Calculated properties

A Cr_Rh center in Rh₃W [P6₃/mmc] (1 in 18) was studied in DFT-PBEsol, where its density of states within about 0.4 eV of the Fermi energy equals 0.682 states/eV per atom.

Within mBEEF, a Zr_Al center in AlFe₃ [Fm3̄m] (1 in 8) is found to have a density of states within about 0.4 eV of the Fermi energy of 0.791 states/eV per atom, a DOS spin polarization near EF of -52.60 %, a net spin magnetisation per cell of 58.8 μB and a highest spin moment of any atom of 2.627 μB.

Ga substituting for Ge (site 1 of 4) in Ge4C [P-1] (1 in 24) was studied in GFN1-xTB (tight binding), where its density of states within about 0.4 eV of the Fermi energy equals 0.189 states/eV per atom.

Within DFT-PBEsol, Hf3ZrMo4Si4 [Pm] is found to have a density of states within about 0.4 eV of the Fermi energy of 0.457 states/eV per atom and an enthalpy of mixing ΔH_mix from the Pnma end members HfMoSi and ZrMoSi of 0.411 meV atom⁻¹.

Within PBEsol+SOC, PuCaO₄ [R3̄m] (remark: doubtful) is found to have a density of states within about 0.4 eV of the Fermi energy of 0.577 states/eV per atom.

Within optB86b-vdW, AlRu₄Ta₃ [P4/mmm] is found to have a density of states within about 0.4 eV of the Fermi energy of 0.591 states/eV per atom.

Within r2SCAN+SOC, a neutral V_Hf center (site 3 of 3) in Hf₅ScN₆ [C2/m] (36-atom cell) is found to have a density of states within about 0.4 eV of the Fermi energy of 0.212 states/eV per atom.

Within DFT (LDA), a neutral V_Sc center in Co₄NbSc [F4̄3m] (24-atom cell) is found to have a density of states within about 0.4 eV of the Fermi energy of 1.331 states/eV per atom.

In₂CoSc₃ [P4/mmm] was studied in hybrid DFT (HSE06), where its density of states within about 0.4 eV of the Fermi energy equals 0.297 states/eV per atom, its DOS spin polarization near EF equals 11.13 % and its highest spin moment of any atom equals 1.793 μB.

Within MS-B86bl, a Pt_Pd center in AgPdMgSr [R3m] (1 in 8) is found to have a density of states within about 0.4 eV of the Fermi energy of 0.376 states/eV per atom.

Within DFT (r2SCAN), a neutral Ta_Mo center (site 2 of 5) in Mo₁₄WTa [P4/mmm] (32-atom cell) is found to have a density of states within about 0.4 eV of the Fermi energy of 0.509 states/eV per atom.

Within BEEF-vdW, NbMoAs₃ [C2/m] is found to have a density of states within about 0.4 eV of the Fermi energy of 0.499 states/eV per atom.

A neutral Nb vacancy (site 1 of 2) in Nb2TiSiC4 [P3m1] (32-atom cell) was studied in AM05, where its density of states within about 0.4 eV of the Fermi energy equals 0.339 states/eV per atom.

Within DFT-PBEsol, a Pt_Co center in L12 Co₃Ti (1 in 24) is found to have a density of states within about 0.4 eV of the Fermi energy of 1.325 states/eV per atom, a DOS spin polarization near EF of -11.64 %, a net spin magnetisation per cell of 4.534 μB and a highest spin moment of any atom of 0.352 μB.

Within MVS, Al₂Zn₄Ag₃ [C2/m] is found to have a density of states within about 0.4 eV of the Fermi energy of 0.280 states/eV per atom.

A neutral Cᵢ center in Cu₄AuGd [F4̄3m] (24-atom cell) was studied in PBEsol+U, where its density of states within about 0.4 eV of the Fermi energy equals 0.398 states/eV per atom, its DOS spin polarization near EF equals -2.83 %, its net spin magnetisation per cell equals 28.9 μB and its highest spin moment of any atom equals 6.913 μB.

Within DFT-PBEsol, a neutral Bi vacancy (site 2 of 2) in RuAgBi2O6 [R3] (30-atom cell) (remark: doubtful: the moment doesn't fit the electron count, so bands are partly filled on this k-mesh) is found to have a density of states within about 0.4 eV of the Fermi energy of 0.433 states/eV per atom, a DOS spin polarization near EF of 18.88 %, a net spin magnetisation per cell of 4.994 μB and a highest spin moment of any atom of 1.024 μB.

Na substituting for Al (site 1 of 3) in MoAl5 [P6322] (1 in 40) was studied in vdW-DF3-opt2, where its density of states within about 0.4 eV of the Fermi energy equals 0.245 states/eV per atom.

A neutral Ti_Bi center in BiPd₆Ti [P4/mmm] (32-atom cell) was studied in hybrid DFT (HSE06), where its density of states within about 0.4 eV of the Fermi energy equals 0.310 states/eV per atom.

A Pb_In center (site 2 of 4) in BiSnAu₃In₄ [P3m1] (1 in 16) was studied in DFT (LDA), where its density of states within about 0.4 eV of the Fermi energy equals 0.376 states/eV per atom.

Within OFR2, Ga₁₂Mg [Im3̄] is found to have a density of states within about 0.4 eV of the Fermi energy of 0.373 states/eV per atom.

A neutral V_C center (site 1 of 5) in NbTaC₂ [P1̄] (32-atom cell) was studied in hybrid DFT (HSE06), where its density of states within about 0.4 eV of the Fermi energy equals 0.296 states/eV per atom.

Within AM05, Al₈YCa₃ [P3m1] is found to have a density of states within about 0.4 eV of the Fermi energy of 0.532 states/eV per atom.

Within MS-PBEl, a neutral Ptᵢ center in In₃AgAuPtY₃ [P3] (27-atom cell) is found to have a density of states within about 0.4 eV of the Fermi energy of 0.404 states/eV per atom.

A Ca_Sr center in PdSrSb [I4₁md] (1 in 10) was studied in r2SCAN+D3(BJ), where its density of states within about 0.4 eV of the Fermi energy equals 0.410 states/eV per atom.

Within TM, Fe2Co5Ni [I4/mmm] is found to have a density of states within about 0.4 eV of the Fermi energy of 0.870 states/eV per atom, a DOS spin polarization near EF of -60.70 % and a highest spin moment of any atom of 2.694 μB.

Within N12, a Se_B center in WB [C2/c] (1 in 14) is found to have a density of states within about 0.4 eV of the Fermi energy of 0.398 states/eV per atom.

A neutral V_Al center (site 1 of 3) in Al₅Ti [Cmmm] (36-atom cell) was studied in hybrid DFT (HSE06), where its density of states within about 0.4 eV of the Fermi energy equals 0.468 states/eV per atom.

NiTi₅Zr₂Si₈ [Pm] was studied in mTASK, where its density of states within about 0.4 eV of the Fermi energy equals 0.446 states/eV per atom.

Within DFT-PBEsol, a neutral Scᵢ center in Ag₈Sc [I4/mmm] (27-atom cell) is found to have a density of states within about 0.4 eV of the Fermi energy of 0.507 states/eV per atom.

Cu3Zn [I4/mmm] was studied in DFT-PBEsol, where its density of states within about 0.4 eV of the Fermi energy equals 0.278 states/eV per atom.

A Se_Te center in ZnNiCu₂Te₄ [I4̄2m] (1 in 16) was studied in DFT (LDA), where its density of states within about 0.4 eV of the Fermi energy equals 0.710 states/eV per atom.